Calculated properties

According to r2SCAN+U, K3NpCl7 (space group Cm) has an avg. Bader vol. (K) of 21.6 Å³, an avg. Bader vol. (Np) of 18.5 Å³ and an avg. Bader vol. (Cl) of 33.8 Å³.
According to r2SCAN+rVV10, C24H10Br2F8N4 (space group P-1) has an avg. Bader vol. (C) of 9.4 Å³, an avg. Bader vol. (H) of 6.3 Å³, an avg. Bader vol. (N) of 14.5 Å³, an avg. Bader vol. (Br) of 32.5 Å³ and an avg. Bader vol. (F) of 14.5 Å³.
According to DFT-r2SCAN, DyWO4Br (space group P-1) has an avg. Bader vol. (Dy) of 14.0 Å³, an avg. Bader vol. (W) of 11.1 Å³, an avg. Bader vol. (O) of 16.0 Å³ and an avg. Bader vol. (Br) of 35.4 Å³.
According to DFT-r2SCAN, CaMg6Ga6 (space group Immm) has an avg. Bader vol. (Ca) of 16.1 Å³, an avg. Bader vol. (Mg) of 8.4 Å³ and an avg. Bader vol. (Ga) of 31.0 Å³.
At the r2SCAN+U level, Ac3CoO6 (space group Cmc21) shows an avg. Bader vol. (Co) of 10.9 Å³, an avg. Bader vol. (Ac) of 22.2 Å³ and an avg. Bader vol. (O) of 16.1 Å³.
According to r2SCAN+rVV10, La4RhPS2 (space group P2/m) has an avg. Bader vol. (La) of 22.4 Å³, an avg. Bader vol. (Rh) of 31.2 Å³, an avg. Bader vol. (P) of 31.1 Å³ and an avg. Bader vol. (S) of 29.4 Å³.
According to DFT-r2SCAN, Rh5In3 (space group Cmmm) has an avg. Bader vol. (Rh) of 16.8 Å³ and an avg. Bader vol. (In) of 14.3 Å³.
At the r2SCAN+U level, Sr2MnFeO6 (space group Fm-3m) shows an avg. Bader vol. (Sr) of 15.0 Å³, an avg. Bader vol. (Mn) of 6.6 Å³, an avg. Bader vol. (Fe) of 6.7 Å³ and an avg. Bader vol. (O) of 11.8 Å³.